Computed values

We ran DD-r²SCANH with spin-orbit coupling on the cesium copper oxide CsCuO in Cmcm and found that its calculated band-gap energy is 3.15 eV.